{"compound": "tetragonal CaCoMnGe2", "space_group": "I-4m2", "system": "+0.5% biaxial strain in the (001) plane", "method": "PBEsol", "net magnetization [Bohr magnetons per atom]": 0.46}
{"compound": "Li2ScGaTe4", "space_group": "I-4", "method": "AM05", "theoretical lowest direct band-gap energy E_dir [eV]": 1.585}
{"compound": "MgHgZn2Te4", "space_group": "P-4m2", "method": "PBEsol", "elastic stiffness coefficient c13 [GPa]": 36.80, "elastic stiffness coefficient c33 [GPa]": 59.68, "elastic stiffness coefficient c44 [GPa]": 22.58, "Poisson's ratio from the Hill-averaged bulk and shear moduli": 0.328, "aggregate compressional wave velocity V_P [km s⁻¹]": 3.386, "transverse wave speed c_T in a polycrystalline solid [km s⁻¹]": 1.712}
{"compound": "TiCu2Zn", "space_group": "Fm-3m", "system": "on the lattice of ZrCu2Zn", "method": "LDA", "elastic stiffness coefficient c44 [GPa]": 76.23, "Poisson's ratio from the Hill-averaged bulk and shear moduli": 0.307}
{"compound": "trigonal TaTi2SiC4", "space_group": "P3m1", "system": "at 4.5 GPa", "method": "v2-sregTM", "density of states within about 0.2 eV of the Fermi energy [states/eV per atom]": 0.457}
{"compound": "tetragonal Sr2MnTeO6", "space_group": "I4/m", "method": "r²SCAN", "remark": "not the ground state", "lowest zone-center optical phonon frequency (negative if imaginary) [1/cm]": -40.82}
{"compound": "BaCdBiF", "space_group": "P4/nmm", "method": "PBEsol", "theoretical E_g [eV]": 0.16}
{"compound": "monoclinic Ga2Al3Se8", "space_group": "C2/m", "method": "LDA", "ΔE_f [eV per atom]": -0.72}
{"compound": "AlSeF", "space_group": "C2/m", "method": "HSE06+D3(BJ)", "theoretical lowest direct band-gap energy E_dir [eV]": 4.477}
{"compound": "MnW3B8", "space_group": "Fmmm", "method": "optB88-vdW", "remark": "not the ground state", "theoretical E_g [eV]": 0.00}
{"compound": "Sc2VPO8", "space_group": "I-4m2", "method": "LDA+U", "hole effective mass (harmonic mean over directions) [m0]": 3.978}
{"compound": "tetragonal HgCdZn2Te4", "space_group": "P-4m2", "method": "r²SCAN", "remark": "without LO-TO splitting", "highest optical phonon frequency at Γ [1/cm]": 184}
{"compound": "YHfPt4Ga2", "space_group": "P-6m2", "method": "r²SCAN", "density of states within about 0.2 eV of the Fermi energy [states/eV per atom]": 0.453}
{"compound": "ZrTaW8", "space_group": "P-1", "method": "EAM (force field)", "isotropic shear modulus μ (Hill approximation) [GPa]": 129.8, "VRH Young's modulus [GPa]": 335.6, "Poisson's ratio from the Hill-averaged bulk and shear moduli": 0.292, "aggregate compressional wave velocity V_P [km s⁻¹]": 5.018, "transverse wave speed c_T in a polycrystalline solid [km s⁻¹]": 2.718, "Debye temperature Θ_D from the average sound velocity [K]": 354.9}
{"compound": "Nb2W5", "space_group": "R-3m", "method": "r²SCAN", "atomic volume [A^3/atom]": 16.4}
{"compound": "monoclinic RbLiZnS2", "space_group": "C2/c", "system": "+3% biaxial strain in the (100) plane", "method": "PBEsol", "lowest zone-center optical phonon frequency (negative if imaginary) [1/cm]": 39.99, "mean clamped-ion dielectric constant": 4.446, "orientationally averaged refractive index in the long-wavelength limit": 2.108}